Formula; System; Method; Remark; Result
germanium dangling bond back-bonded to three germanium atoms near the interface of HfO₂ with Ge(001); 0.7 Å into the Ge from interface 2, the lower (001) face of Ge against HfO2, total charge -1, reaction: Ge-H + H in a bond of the channel → bare Ge + H2; HISS + transition-state theory with a kT/h prefactor; "one path at one site in one model; the bonds that change differ from those named; not checked against measurements"; "log10 of the zero-point-corrected forward rate per second (at 125 °C) 1.5; log10 of the zero-point-corrected forward rate per second (at 400 °C) 6.4; log10 of the zero-point-corrected reverse rate per second (at 125 °C) -8.4; log10 of the zero-point-corrected reverse rate per second (at 400 °C) 0.6"
uncovered amorphous InGaZnO₄; "band of the Al-O stretch of O bonded to Al and three Zn (mixed with the motion of the slab's own bonds; one mode per cell) at the reacting site before the step AlMe2* → AlMe* + Me* (earlier: AlMe3 monomer dissociates at its bond to Me), 1.2 nm² cell"; PBEsol; "not checked against measurements; one small patch, and a learned potential made the glass; rough, from few k-points"; infrared intensity (per cell, summed over both in-plane directions) 430 km/mol